DFT results

Calculations on B on Si's site near the interface of amorphous SiO2 on amorphous InGaZnO4 (model 2) (3.0 Å into the a-SiO2 from interface 1) with r2SCAN (remark: one site in one model; includes a wider rearrangement of the stack; the same calculation in HSE06 missed its lab check) yield a transition level above valence band of amorphous InGaZnO4 (0/-1) of 0.00 eV.